Computed values

| Formula | Symmetry | Case | Method | net magnetic moment μ [μ_B/atom] |
|---|---|---|---|---|
| BaSrRu2O6 | Fm-3m | at 7.5 GPa | DFT-PBE | 0.3 |
| orthorhombic Co1 Cu1 F5 Rb1 | #74 | - | PBE+U | 0.2 |
| layered Li2MnO3 | C2/m | -0.8% uniaxial strain along [010] | PBE+U | 0.0 |
| cubic Nd2 O7 V2 | #227 | biaxially strained by +3% in the (001) plane | DFT-PBEsol | 0.7 |